HSE06 predicts that the (011) surface of CsHSi2O5 in Pnma (ending in half a plane of H over O, from the bulk band edges) has a valence band maximum below the vacuum level of 7.2 eV. r2SCAN predicts that the (011) face of Ba₂TmCu₃O₇ in Pmmm, orthorhombic (a half-occupied layer of Ba termination above O) has a work function of 4.0 eV. r2SCAN predicts that a neutral scandium vacancy defect in Sc<sub>2</sub>GeN in R-3m (Sc-rich) has a ΔE<sub>f</sub> of 3.3 eV. HSE06 predicts that the (100) surface of TiAuIn in F-43m (ending in Au over TiIn, from the bulk band edges) has a conduction band minimum below the vacuum level of 4.2 eV.